Computed values

Ni2In3 in P-3m1, (01-11) surface, no spin / DFT (r2SCAN) / surface energy 1.12 J/m²
tetragonal LaCuOTe in P4/nmm, No. 129, (101) facet / DFT (r2SCAN) / surface energy 0.65 J/m²
rhombohedral Dy2Cr2Fe12Al3 in R-3m, No. 166, (10-10) facet / DFT (r2SCAN) / surface energy 1.89 J/m²
Cd2P2O7 in P-1, (001) surface / DFT (r2SCAN) / surface energy 0.48 J/m²
SbB3O6 in C2, (20-1) surface / r2SCAN+rVV10 / surface energy 0.78 J/m²
chalcopyrite CuInSe2 in I-42d, No. 122, (101) facet / DFT (r2SCAN) / surface energy 0.44 J/m²
tetragonal Zr3Si2 in P4/mbm, No. 127, (111) facet / DFT (r2SCAN) / surface energy 2.06 J/m²
CuAu-ordered Ga2AsP in P-4m2, (112) surface / DFT (r2SCAN) / surface energy 0.80 J/m²
tetragonal Zr3In in P4/mmm, No. 123, (103) facet / r2SCAN+rVV10 / surface energy 1.85 J/m²
tetragonal CdBeSe2 in I-42d, No. 122, (110) facet / DFT (r2SCAN) / surface energy 0.43 J/m²
monoclinic Cu2CdGeTeS3 in Cm, No. 8, (11-2) facet / DFT (r2SCAN) / surface energy 0.45 J/m²
rhombohedral Sn3GeTe4 in R3m, No. 160, (10-11) facet / r2SCAN+rVV10 / surface energy 0.34 J/m²
rhombohedral CdZnSeS in R3m, No. 160, (10-14) facet / DFT (r2SCAN) / surface energy 0.60 J/m²
Lu3AlO6 in R-3, (10-11) surface / DFT (r2SCAN) / surface energy 1.58 J/m²
tetragonal Ag5B3 in I4/mcm, No. 140, (100) facet / DFT (r2SCAN) / surface energy 0.48 J/m²
Sc5HfN5 in C2/m, (101) surface / DFT (r2SCAN) / surface energy 1.43 J/m²
tetragonal Ag2CuTaTe4 in P-42m, No. 111, (100) facet / r2SCAN+rVV10 (remark: may be polar) / surface energy 0.53 J/m²
hexagonal Zr2PbC in P63/mmc, No. 194, (10-11) facet / DFT (r2SCAN) / surface energy 1.63 J/m²
TiFeSb in F-43m, (100) surface / r2SCAN+rVV10 / surface energy 1.83 J/m²
monoclinic Ag2HgGeSe3S in Cm, No. 8, (11-1) facet / DFT (r2SCAN) (remark: perhaps lowered by a distortion) / surface energy 0.28 J/m²
beta-Mg2SiO4, (013) facet / DFT (r2SCAN) (remark: may be polar) / surface energy 1.82 J/m²
Ca4S3 in R-3m, (01-18) surface / r2SCAN+rVV10 / surface energy 0.59 J/m²
monoclinic Ag2CdGeTe3S in Cm, No. 8, (11-2) facet / r2SCAN+rVV10 / surface energy 0.42 J/m²
orthorhombic Mg3CdO4 in Pmn21, No. 31, (120) facet / r2SCAN+rVV10 / surface energy 1.46 J/m²